DFT results

Formula  Symmetry  Functional  Result
Rb2SmHoSe4  P2/m  r2SCAN+rVV10  shortest Ho–Se bond length 2.87 angstrom; shortest Sm–Se bond length 2.92 angstrom; shortest Rb–Se bond length 3.39 angstrom
Cu6MgO8  Fm-3m  HSE06  calculated spin-resolved band gap (one channel) 2.16 eV
Rb4SrPu3O12  Im-3m  r2SCAN+U  shortest Pu–O bond length 1.90 angstrom; shortest Sr–O bond length 2.45 angstrom; shortest Rb–O bond length 3.08 angstrom
RbRhIrSb2  I-4m2  r2SCAN+rVV10  V_zz(Rb) -2.93 ×10²¹ V/m²; asymmetry parameter η of the Rb EFG tensor 0.00; Rb quadrupolar coupling constant C_Q (absolute value) 9.47 MHz; position of the highest-frequency peak in the rubidium NQR spectrum 4.73 MHz; V_zz(Rh) 3.37 ×10²¹ V/m²; asymmetry parameter η of the Rh EFG tensor 0.00
Cs2TlIrI6  Fm-3m  r2SCAN + SOC  SOC-induced valence-band spin splitting 0.00 meV; spin-splitting coefficient α_VB 0.00 eV Å; spin splitting of the conduction band 0.00 meV; conduction-band spin-splitting coefficient α 0.00 eV Å
Ba2MnB6O12  R-3  r2SCAN+U  elastic constant C11 174 GPa; elastic constant C12 50.0 GPa; elastic constant C13 33.9 GPa; elastic constant C33 70.4 GPa; elastic constant C44 13.5 GPa; elastic constant C14 -8.1 GPa
Cs5NbS4Br2  Amm2  r2SCAN+rVV10  Br quadrupolar coupling constant C_Q (absolute value) 28.8 MHz; position of the highest-frequency peak in the bromine NQR spectrum 14.7 MHz
Rb3Cu5O4  P21/c  HSE06  calculated lowest direct bandgap 3.01 eV; calculated E_g^SOC 3.00 eV